Calculated properties

Task: estimate the HSE06 ΔSCF on r²SCAN+rVV10 geometries result for a C atom (bonded to 2 H, C and Ru; one of 2 alike) of intact adsorbed tricarbonyl(2,3-dimethylbutadiene)ruthenium on hydroxylated monoclinic HfO2(-111) surface (2.3 terminal OH/nm², 2.3 bridging OH/nm²) (surface concentration Γ = 0.76 nm⁻²) (remark: not checked against measurements).
Answer: core-level C 1s binding-energy shift (relative to C bonded to 2 H, C and Ru in gaseous Ru(dmbd)(CO)3) -0.01 eV

Task: estimate the RPBE ΔSCF on r²SCAN+rVV10 geometries result for a C atom (in C6H19N2Si, which has no bond to the surface; bonded to 3 H and N; C-N 1.49 Å; one of 3 alike) of reacted SiMe2(NMe2)2 (turned into C6H19N2Si (with H from the slab, with no bond to the surface)) on Ru(0001) slab with H adatoms in threefold fcc sites at full monolayer coverage (surface concentration Γ = 0.99 nm⁻²) (remark: not checked against measurements; other products may be lower; the hole is probably overscreened in this small cell; a charge-transfer final state, so the main line may lie higher).
Answer: C 1s XPS chemical shift vs. C bonded to 3 H and N in BDMADMS vapor with the adsorbate-free surface's work function added 1.10 eV

Q: What does PBEsol ΔSCF on r²SCAN+rVV10 geometries give for a C atom (bonded to 2 H and 2 C; C-C 1.48 to 1.52 Å) of intact adsorbed butanal on amorphous Al2O3 bearing 7.2 OH groups per square nanometer (surface concentration Γ = 0.90 nm⁻²) (remark: not checked against measurements; one small patch, and a learned potential made the glass; the surface is metastable, as it has a lower form; less sure, as electrons probably drifted into a level that the hole pulls down)?
A: The core-level C 1s binding-energy shift (relative to C bonded to 2 H and 2 C in gaseous butanal, 1.50 and 1.52 Å from its heavy neighbours) is 0.07 eV.

Q: What does HSE06 ΔSCF on r²SCAN+rVV10 geometries give for a C atom (in C2H5; bonded to 2 H and C, and to Si of the surface) of reacted GaEt3 (split into C4H10Ga (on O) and C2H5 (on Si)) on dehydrated amorphous SiO2 surface exposing strained silicon atoms and bearing 1.4 free OH groups per square nanometer (surface concentration Γ = 0.69 nm⁻²) (remark: not checked against measurements; one small patch, and a learned potential made the glass; the surface is metastable, as it has a lower form; other products may be lower)?
A: The core-level C 1s binding-energy shift (relative to C bonded to 2 H, C and Ga in gaseous GaEt3) is 0.87 eV.

Q: What does PBEsol ΔSCF on r²SCAN+rVV10 geometries give for a C atom (bonded to 3 H and C; one of 2 alike) of intact adsorbed acetone on bare Cu(111) (coverage 1.14 per nm²) (remark: not checked against measurements)?
A: The core-level C 1s binding-energy shift (relative to C bonded to 3 H and C in gaseous acetone, after adding the adsorbate-free surface's work function) is -1.10 eV.

Task: estimate the r²SCAN ΔSCF on r²SCAN+rVV10 geometries result for a C atom (bonded to H, 2 C and Pt) of intact adsorbed Pt(MeCp)Me3 on bare (100)-oriented silicon surface with asymmetric dimers in a primitive (2×2) pattern (surface concentration Γ = 0.85 nm⁻²) (remark: not checked against measurements; partly dissociated, with a bond stretched by over 18%; at best metastable, as a reacted form is lower; less sure, as electrons probably drifted into a level that the hole pulls down).
Answer: core-level C 1s binding-energy shift (relative to C bonded to H, 2 C and Pt in gaseous Pt(MeCp)Me3, 1.41, 1.43 and 2.33 Å from its heavy neighbours) -0.84 eV and final-state (screening) part of the C 1s shift (relative to C bonded to H, 2 C and Pt in gaseous Pt(MeCp)Me3, 1.41, 1.43 and 2.33 Å from its heavy neighbours) -1.70 eV

Q: What does HSE06 ΔSCF on r²SCAN+rVV10 geometries give for a C atom (in C9H24HfN3; bonded to 3 H and N; C-N 1.45 Å) of the adsorbed product of the step O-H* + Hf(NEtMe)4 → O-Hf(NEtMe)3* + HNEtMe on hydroxylated bixbyite In2O3(111), with 3.4 bridging OH per nm² (coverage 0.56 per nm²) (remark: not checked against measurements; the product may have lower forms)?
A: The C 1s binding energy shift vs. C bound to 3 H and N in gaseous TEMAH is -1.26 eV.

Task: estimate the PBEsol ΔSCF on HSE06 geometries result for a C atom (bonded to 1 O at 1.57 Å and 3 Si at 1.92 to 2.00 Å; 2.0 Å from the defect's centre; 0.8 Å into the 4H-SiC from the interface at the C face (000-1) of 4H-SiC) at interstitial H (charge +1; 0.8 Å into the amorphous SiO2 from the interface at the C face (000-1) of 4H-SiC) in a stack of N-incorporated SiO2 on the polar surfaces of 4H-SiC (remark: atoms' shifts narrowly missed their lab check; one small model of the interface; a final state kept from drawing electrons into an empty level).
Answer: C 1s core-level shift relative to the same atom in the defect-free structure 0.78 eV, contribution of initial-state effects to the carbon 1s XPS shift compared with the same atom without the defect 0.87 eV and ΔEB^final(C 1s), screening term only, vs. the same atom without the defect -0.09 eV